Calculated properties

Task: estimate the SCAN result for Pd6Ge2Si (P-6).
Answer: density of states within about 0.2 eV of the Fermi energy 0.203 states/eV per atom

Task: estimate the r²SCAN result for A15 Mo3Al (Pm-3n) (-1.2% biaxial strain in the (001) plane).
Answer: ρ 8.770 g cm⁻³, mean nearest-neighbour (NN) spacing 2.528 angstrom, distance from aluminum to the closest atom in its first coordination shell 2.735 angstrom, longest Al–X distance (X = first-shell neighbor) 2.775 angstrom and strain component in the direction normal to (001) 0.681 %
In experiments on unstrained Mo3Al (Pm-3n), the density is 8.2 g/cm³.

Q: What does GFN1-xTB (tight binding) give for WMoSe4 (P-6m2) (+1.5% biaxial strain in the (0001) plane)?
A: The min. optical phonon freq. at Γ (imag. as negative) is 18.54 1/cm.

Q: What does PBE0 give for BaCaHfZrO6 (Pmmm)?
A: The computed min. direct gap is 5.818 eV.

Task: estimate the r²SCAN result for Y4Ti3SnO14 (R-3m) (+1.5% [1-100]/[11-20] shear strain) (remark: doubtful).
Answer: CBM effective mass 1.65 mₑ

Task: estimate the PBE+D3(BJ) result for Sb2AsPF (C2/m).
Answer: lattice constant a 10.90 angstrom, b-axis lattice constant 3.917 angstrom, lattice constant c 11.27 angstrom, ρ 5.638 g cm⁻³, mean nearest-neighbour (NN) spacing 2.376 angstrom and β (conventional cell) 115.6 deg

Q: What does r²SCAN give for La5NiSb3O16 (P-1)?
A: The maximum spin magnetic moment on a single atom is 1.680 Bohr magnetons.

Task: estimate the LDA result for MgO (P6_3mc).
Answer: enthalpy of formation -2.92 eV per atom
When MgO (Fm-3m) is measured, the formation enthalpy is -601.2 kJ/mol (from enthalpy of combustion of the metal).